{"formula": "clean GaN(10-10) surface", "case": "reaction AsH3(g) → AsH2* + H* (dissociative adsorption; AsH2 goes to the Ga atom and H to the N atom) at two bonded surface atoms (bare Ga and bare N), slab model with a 1.32 nm² lateral cell", "xc": "r2SCAN+rVV10", "length of the newly formed As-Ga bond in the product [Å]": 2.42, "length of the newly formed H-N bond in the product [Å]": 1.02}